Calculated properties

Calculations on one impact of a neutral 25 eV Ne atom on p(2×2)-reconstructed clean Si(100) with buckled dimers (arriving at 90° to the surface plane, directed at a point 0.1 Å from the highest silicon atom, line of approach 0.10 Å from top Si and 1.82 Å from Si 1.4 Å down from the top, target at 0 K) with r2SCAN molecular dynamics (remark: the slab is thin for this impact; one trajectory, not a mean) yield a total kinetic energy of the atoms remaining at the end of the 528 fs trajectory of 4.22 eV, a final potential energy gain after 528 fs of 10.20 eV and an energy dissipated by the damping representing the surrounding solid by the end of the 528 fs run of 9.59 eV.